Task: estimate the HSE result for Na6GeWO8 in P2 (on the lattice of Na6SnWO8).
Answer: calculated minimum direct band gap 4.601 eV

Task: estimate the GGA-PBEsol result for fluorite titanium dioxide in Fm-3m.
Answer: calculated minimum direct band gap 1.813 eV
As measured, TiO2 (anatase, I41/amd) has a smallest direct gap of 3.5 eV.

Task: estimate the GW (G₀W₀@PBE) result for sodium hydride in Fm-3m.
Answer: calculated minimum direct band gap 7.036 eV

Q: What does HSE06@PBE give for silicon carbide in R-3m?
A: The calculated minimum direct band gap is 2.694 eV.
In experiments on SiC (cubic, F-43m), the smallest direct gap is 6.0 eV (300 K).

Task: estimate the HSE result for In2GaAlP2As2 in Pm.
Answer: calculated minimum direct band gap 1.070 eV

Task: estimate the GLLB-SC result for glaserite K3NaS2O8.
Answer: calculated minimum direct band gap 10.09 eV

Q: What does GGA-PBE give for rock-salt SrO in Fm-3m?
A: The calculated minimum direct band gap is 3.433 eV.
In experiments on it, the smallest direct gap is 5.79 eV (NaCl type, single crystal, 2 K, direct gap at X point).

Task: estimate the PBEsol0 result for zinc-blende AlP in F-43m (+1.2% biaxial strain in the (110) plane).
Answer: calculated minimum direct band gap 4.311 eV
Experimentally, unstrained AlP (F-43m) has a smallest direct gap of 3.6 eV (298 K).

Q: What does LDA give for a sheet of lead(II) oxide (remark: doubtful)?
A: The calculated minimum direct band gap is 2.264 eV.

Q: What does LDA (VWN) give for pyrite-type CdS2 (uniaxially strained by +3% along [111])?
A: The calculated minimum direct band gap is 1.233 eV.

Q: What does HSE06@PBE give for InGa5Te6 in Cm?
A: The calculated minimum direct band gap is 1.147 eV.

Task: estimate the PBE+D3 result for CdZn2S3 in R3 (+2% biaxial strain in (0001), no Poisson relaxation).
Answer: calculated minimum direct band gap 1.450 eV

Q: What does optB86b-vdW give for HfPtS4 in P2/m ((100) plane strained biaxially by -1%)?
A: The calculated minimum direct band gap is 0.874 eV.

Task: estimate the PBE0@PBE result for rubidium hydroxide in Cmcm (+2% biaxial strain in (001), no Poisson relaxation).
Answer: calculated minimum direct band gap 5.281 eV

Task: estimate the LAK result for GaInPSb in R3m (uniaxially strained by -1.6% along [0001]).
Answer: calculated minimum direct band gap 0.492 eV

Task: estimate the PBE+rVV10L result for LaLuAl2O6 in I-42m.
Answer: calculated minimum direct band gap 3.856 eV